With SOGGA, we obtain for Cu2Ca4S3O3 (C2) (remark: doubtful: it includes the strain energy of another functional's geometry) a Ca2CuO3–Ca2CuS3 mixing energy (Immm endmembers as reference) of 87.29 meV per atom.